DFT results

cubic AgGeSb (F-43m)
functional: DFT (LDA)
electronic DOS in a window of about ±0.2 eV centered on the Fermi energy: 0.243 states/eV per atom
average v_F: 6.410 10⁵ m/s

LaIr3Zn2 (P6/mmm)
functional: HSEsol
electronic DOS in a window of about ±0.2 eV centered on the Fermi energy: 0.439 states/eV per atom

tetragonal CaZnIn (I4/mmm)
functional: DFT-r2SCAN
electronic DOS in a window of about ±0.2 eV centered on the Fermi energy: 0.423 states/eV per atom
directionally averaged bare plasma frequency: 4.523 eV
ab-plane unscreened plasma frequency: 4.931 eV
unscreened plasma frequency along c: 3.570 eV
orientationally averaged ρλ figure of merit: 18.10 10⁻¹⁶ Ω m²
bulk resistivity × MFP, basal plane: 15.97 10⁻¹⁶ Ω m²

cubic V6RuCo (Pm-3)
functional: HISS
electronic DOS in a window of about ±0.2 eV centered on the Fermi energy: 0.488 states/eV per atom